Compound, Symmetry, System, Theory, Remark, E_surf [J/m²]
BaPt2AsSb(010) slab, "P2_1/m, No. 11", d_slab = 4.6 Å, MACE-MPA-0 (machine-learned potential), -, 0.52
La2I5(110) slab, "P2_1/m, No. 11", d_slab = 7.7 Å, SOGGA, doubtful: it includes the strain energy of another functional's geometry, 0.23
Al3B2P4As, Cm, "(010) surface, 3.6 Å film", PBEsol, -, 0.75
PtAg2(100) slab, "P2/m, No. 10", d_slab = 13.8 Å, HISS, doubtful: it includes the strain energy of another functional's geometry, 1.00
Ti5WGe2Si2, Cmmm, "(010) surface, 6.5 Å film", HSE06, doubtful: it includes the strain energy of another functional's geometry, 1.43
SnSe(100) slab, "I4/m, No. 87", d_slab = 11.4 Å, PET-OMat-S (machine-learned potential), -, 0.04
Hf3ZrRh2(110) slab, "P4/mmm, No. 123", d_slab = 4.6 Å, BEEF-vdW, doubtful: it includes the strain energy of another functional's geometry, 1.68
WFePt2, P4/mmm, "(110) surface, 7.7 Å film", r2SCAN, -, 2.66
Ga5PAs3Sb(11-20) slab, "R3m, No. 160", d_slab = 8.1 Å, HSE06, doubtful: it includes the strain energy of another functional's geometry, 0.59
ZrTi4Ir(100) slab, "C2/m, No. 12", d_slab = 4.0 Å, HSE06, doubtful: it includes the strain energy of another functional's geometry, 2.50
MgNbRuAl(110) slab, "F-43m, No. 216", d_slab = 17.7 Å, PET-MAD-S 1.6 (machine-learned potential), -, 1.65
Cs2NiH4(100) slab, "I4/mmm, No. 139", d_slab = 15.2 Å, PBEsol, -, 0.19